At the optB86b-vdW level, Hf2ZrO (space group Cc) shows a computed band gap of 0.00 eV. At the DFT (PBEsol) level, monoclinic SrHg2InBi (space group C2/m) (+2% biaxial strain parallel to (010)) (remark: doubtful) shows a strain energy of 2.771 meV per atom. At the DFT (PBEsol) level, trigonal Fe7Co2 (space group P-3m1) (+1.5% biaxial strain parallel to (0001)) (remark: doubtful) shows a strain energy of 6.320 meV per atom. At the r2SCAN meta-GGA level, BaLaFeSnO6 (space group Pc) (no spin) shows a lattice constant a of 5.642 Å, a length of lattice vector b of 5.632 Å, a lattice constant c of 9.715 Å, a density ρ of 7.202 g cm⁻³ and a mean nearest-neighbour distance of 2.087 Å. According to DFT (PBEsol), tetragonal VPd5Te (space group P4/mmm) (under uniaxial strain of -1.5% in the [001] direction) has an average lateral strain of 0.614 %. According to rVV10, TiMnFePt (space group F-43m) has a volume of 14.2 Å3/atom. At the MACE-MPA-0 (machine-learned potential) level, monoclinic Sn2Cr3Se8 (space group C2/m) shows a bulk elastic modulus of 25 GPa. According to r2SCAN meta-GGA, orthorhombic ordered In2Se0.5S0.5 (space group Amm2) (+1% biaxial strain parallel to (001)) has a volume of 26.2 Å3/atom.